{"formula": "non-crystalline InGaZnO4", "case": "O atom (bonded to 2 In and 1 Ga; 3.18 Å from the defect) at interstitial H (charge -1; as a hydroxyl; nearest metals Zn at 2.2 Å, Ga at 2.2 Å, Ga at 2.6 Å, Zn at 2.8 Å and In at 3.1 Å)", "xc": "DFT-r2SCAN", "remark": "such values missed their lab check; a learned potential made the glass; metals trap two of the electrons, and in HSE06 such forms are almost never as stable as charge +1; includes a lasting rearrangement of the glass", "NQCC C_Q for ¹⁷O [MHz]": 5.30, "quadrupolar asymmetry": 0.25}
{"formula": "amorphous In-Ga-Zn oxide (In:Ga:Zn = 2:3:1)", "case": "O atom (bonded to 2 In and 1 Ga; 2.52 Å from the defect) at interstitial H (charge +1; as a hydroxyl; nearest metals Ga at 2.4 Å, Zn at 2.8 Å, In at 2.8 Å, In at 3.4 Å and In at 3.5 Å)", "xc": "DFT-r2SCAN", "remark": "such values missed their lab check; a learned potential made the glass", "NQCC C_Q for ¹⁷O [MHz]": 3.69, "quadrupolar asymmetry": 0.55}